{"formula": "reaction Ti(cyclo[CCHCHCHCH])* → Ti* + cyclo[CCHCHCHCH]* on Al-terminated γ-TiAl(110) precovered with 15.3 Al per nm²", "case": "periodic surface cell of 1.37 square nanometres", "xc": "RPBE//rev-vdW-DF2", "remark": "the barrier may be far too high, as the path may not begin at the reactant's lowest pose; only an estimate, as no saddle converged", "reverse activation barrier from the separately adsorbed products [eV]": 0.19, "energy of the transition state less that on the clean surface, both relative to the gas [eV]": -0.68}
{"formula": "clean Ge(100)-p(2×2) surface with asymmetric dimers", "case": "surface Ge atom (bonded to 3 Ge, and to W of the adsorbate; 0.4 Å below the adsorbate-free surface's top heavy atom; one of 2 alike) beside the adsorbed product of the step WF5* → WF4* + F* (earlier: WF6 dissociates at its bond to F), 0.78 nm⁻² coverage", "xc": "r²SCAN+rVV10", "remark": "the product may have lower forms", "shortest bond length Ge-Ge [Å]": 2.46, "longest bond length Ge-Ge [Å]": 2.52, "bond length Ge-W (to the adsorbate) [Å]": 2.63}